Simulation summary

- Pd2Y2Si in No. 15: r²SCAN 450 nm reflectance 45 %, 550 nm reflectance 52 %, 633 nm reflectance 55 %, 650 nm reflectance 56 %
- InSr in No. 63: r²SCAN 450 nm reflectance 55 %, 550 nm reflectance 55 %, 633 nm reflectance 58 %, 650 nm reflectance 58 %
- Ca4Ni2Zn3 in C2/m: r²SCAN 450 nm reflectance 54 %, 550 nm reflectance 53 %, 633 nm reflectance 60 %, 650 nm reflectance 61 %
- antiperovskite Mn3PdN in Pm-3m: r²SCAN 450 nm reflectance 41 %, 550 nm reflectance 47 %, 633 nm reflectance 46 %, 650 nm reflectance 46 %
- Ir3Cu in R-3m: r²SCAN 450 nm reflectance 68 %, 550 nm reflectance 76 %, 633 nm reflectance 78 %, 650 nm reflectance 78 %
- IrRu3V4 in No. 47: r²SCAN 450 nm reflectance 59 %, 550 nm reflectance 57 %, 633 nm reflectance 58 %, 650 nm reflectance 58 %
- ordered W0.5Mo0.5B in No. 119: r²SCAN 450 nm reflectance 55 %, 550 nm reflectance 65 %, 633 nm reflectance 62 %, 650 nm reflectance 62 %
- Au3Zn2Al2 in C2/m: r²SCAN 450 nm reflectance 63 %, 550 nm reflectance 62 %, 633 nm reflectance 66 %, 650 nm reflectance 67 %
- Sr2NiAl4Ge2 in I4/mmm: r²SCAN 450 nm reflectance 52 %, 550 nm reflectance 47 %, 633 nm reflectance 49 %, 650 nm reflectance 49 %
- Zn4Pd13La6 in No. 229: r²SCAN 450 nm reflectance 43 %, 550 nm reflectance 47 %, 633 nm reflectance 53 %, 650 nm reflectance 54 %
- Au5In2 in C2/m: r²SCAN 450 nm reflectance 74 %, 550 nm reflectance 78 %, 633 nm reflectance 78 %, 650 nm reflectance 79 %
- ScCaB4 in No. 191: r²SCAN 450 nm reflectance 35 %, 550 nm reflectance 39 %, 633 nm reflectance 32 %, 650 nm reflectance 31 %
- InTi3CN in No. 164: r²SCAN 450 nm reflectance 51 %, 550 nm reflectance 51 %, 633 nm reflectance 53 %, 650 nm reflectance 52 %
- Sn2AgCa in No. 123: r²SCAN 450 nm reflectance 68 %, 550 nm reflectance 71 %, 633 nm reflectance 71 %, 650 nm reflectance 72 %
- Co2Ta3Zr in No. 42: r²SCAN 450 nm reflectance 56 %, 550 nm reflectance 58 %, 633 nm reflectance 62 %, 650 nm reflectance 62 %
- L21 GaMnNi2: r²SCAN 450 nm reflectance 39 %, 550 nm reflectance 51 %, 633 nm reflectance 43 %, 650 nm reflectance 43 %